PBEsol predicts that the band of the Mo-Cl stretch of Cl bonded to Mo (mixed with the skeletal bend at Mo bonded to Cl and three O; one mode per cell) at the reacting site after the step O-H* + MoO2Cl2 → O-MoO2Cl* + HCl on fully passivated Si(100)-2×1 with one OH on each dimer atom along one side of the row and one H on each along the other (supercell cross-section 1.2 nm²) (remark: not checked against measurements; the product may have lower forms) has an infrared intensity (per cell, field normal to the surface) of 24 km/mol.
r²SCAN predicts that an unsupported 4.01-nm-thick nanosheet with (110) faces, made of Mo (molybdenum) (space group Im3̄m) (18 ML, T = 300 K, I ∥ [11̄1̄]) (remark: not checked against measurements) has a ballistic conductance per width (Fermi level shifted by -0.2 eV) of 58.6 G₀/nm, a ballistic conductance per width (Fermi level shifted by -0.1 eV) of 60.9 G₀/nm, a ballistic conductance per width (Fermi level shifted by +0.1 eV) of 66.1 G₀/nm and a ballistic conductance per width (Fermi level shifted by +0.2 eV) of 70.7 G₀/nm.
ωB97X-D3(BJ) predicts that the transition state of the gas-phase ligand exchange TaF5 + Si2H6 → TaHF4 + SiH3SiH2F (singlet path) has a magnitude of the imaginary frequency of 268 cm-1, a Ta-Si distance (additional bond between the two reactants) of 3.06 Å, a Ta-Si Mayer bond order (additional bond between the two reactants) of 0.16 and a total Hirshfeld charge on the first reactant's atoms of -0.03 e.
r²SCAN+rVV10 gives a top Al atom (originally bonded to 3 O and 3 F) carrying 3 Cl (the surface has 3 F fewer) on fluorinated α-Al₂O₃(0001), θ(F) = 15.3 nm⁻² (1.37 nm^2 surface supercell) (remark: a state may be metastable) a Bader charge of the Al atom of 2.55 e, a total Bader charge of the ligands of -2.43 e, an outward displacement of the Al atom of 0.11 Å, a length of the Al atom's shortest bond to the surface of 1.94 Å and a number of the Al atom's remaining bonds to the surface of 3.
r²SCAN predicts that monoclinic (P21/c) ZrO2 with Si on 3.12% of the cation sites (stress-free, one quasi-random Zr31SiO64 cell) has a mean static permittivity (at fixed strain) of 19.5, a lowest principal static permittivity (at fixed strain) of 16.4, a middle principal static permittivity (at fixed strain) of 20.0 and a highest principal static permittivity (at fixed strain) of 22.1.
HSE06 on r²SCAN geometries gives an In atom (bonded to 6 O; 2.71 Å from the defect) at interstitial H (charge -1; as a hydroxyl; nearest metals Ga at 2.4 Å, Zn at 2.5 Å, Zn at 2.6 Å, In at 2.7 Å and In at 2.8 Å) in amorphous InGaZnO4 (cooled at 3 K/ps) (remark: such values missed their lab check, which had only other elements; a learned potential made the glass; metals trap two of the electrons, and in HSE06 such forms are almost never as stable as charge +1; includes a lasting rearrangement of the glass) a quadrupole coupling C_Q of ¹¹⁵In of 113 MHz.
PBE0-D3(BJ) on r²SCAN+rVV10 geometries predicts that the reaction Si-C + H2S → Si-SH + H-C of one molecule with one Si-C bond in amorphous hydrogenated silicon carbonitride (a-SiCN:H) containing 39 at.% hydrogen (Si₃₆N₂₂C₂₈H₅₄ model) (single representative site, bond length 1.85 Å, nearest neighbors 1 H, 1 N and 2 C for the attacked Si and 1 H and 3 Si for the leaving C, whose other bonds lie at 106°, 110° and 116° to the breaking bond) (remark: the same calculation in r2SCAN+rVV10 missed its lab check on reaction energies; the glass is a bond-switching model) has a reaction energy (from the free gas and the empty glass, negative if favourable) of 1.08 eV.
HSE06 gives the Si2N• dangling-bond center near the nitrided SiO₂/Si(110) interface (0.2 Å from interface 2 on the Si side) (remark: one site in one model) a net spin moment (charge state -1) of 0.00 μB, a length of the N atom's shortest bond, to Si (charge state -1) of 1.623 Å and an intrinsic atomic orbital (IAO) charge of the N atom (charge state -1) of -1.18 e.
detailed balance with unit sticking on r²SCAN+rVV10//rev-vdW-DF2 predicts that CF2CO adsorbed on Ir(211) (remark: the same calculation in rev-vdW-DF2 missed its lab check on binding energies) has a log10 of the desorption rate constant in s⁻¹ (200 °C) of -22.9, a log10 of the desorption rate constant in s⁻¹ (300 °C) of -15.6 and a log10 of the desorption rate constant in s⁻¹ (400 °C) of -10.4.
r²SCAN+rVV10 gives a substrate-free HfO₂ film 6 cation layers thick, cut parallel to the (100) plane of the antipolar Pbca crystal (H₂O adsorbed on both surfaces at 3 per 26 Å² each, indexed to lattice parameters 10.0, 5.2 and 5.0 Å) (remark: not checked against measurements; some molecules are loosely bound and turn easily; sensitive to the arrangement of H) a magnitude of the difference between its faces' vacuum levels of 0.00 eV and a change in ionisation energy from the bare film (from the bulk band edge, mean of both faces) of -0.09 eV.
r²SCAN+rVV10//rev-vdW-DF2 predicts that a cod adlayer on Pt(111) (1.29 nm² cell, cod: 1,5-cyclooctadiene) (remark: not checked against measurements) has a mean adsorption energy per adsorbate (negative if bound) (0.8 per nm²) of -2.79 eV, a mean adsorption energy per adsorbate (negative if bound) (1.6 per nm²) of -2.55 eV, a mean adsorption energy per adsorbate (negative if bound) (2.3 per nm²) of -2.39 eV and a mean adsorption energy per adsorbate (negative if bound) (3.1 per nm²) of -2.15 eV.
r²SCAN predicts that an O atom (bonded to 3 Ga; 3.43 Å from the defect) at interstitial H (charge -1; as H on metal; nearest metals Ga at 1.6 Å, Ga at 1.7 Å, Ga at 2.5 Å, Ga at 2.6 Å and Ga at 3.2 Å) in amorphous Ga2O3 (remark: such values missed their lab check; a learned potential made the glass; usually not the lowest form at this charge) has a quadrupole coupling C_Q of ¹⁷O of 5.48 MHz and a field-gradient asymmetry η of 0.15.